With WC, we obtain for tetragonal NaMg2AlS4 (100) (space group I-42m) (d_slab = 9.0 Å) (remark: doubtful: it includes the strain energy of another functional's geometry) a γ_surf of 0.8 J/m^2.

With PBEsol+DMFT, we obtain for P_Mn^× in tetragonal SrMnP (space group P4/nmm) (24-atom host supercell) a largest persistent d-electron local moment in the paramagnet of 1.610 μ_B and a max. d-shell μ_inst of 2.428 μ_B.

With r2SCAN, we obtain for tetragonal Rh5CuAl4 (space group P4/mmm) a density of states within about 0.4 eV of the Fermi energy of 0.355 states/eV per atom.

With LDA, we obtain for orthorhombic ZrCuGa (100) (space group Pnma) (d_slab = 9.7 Å) a WF of 4.9 eV.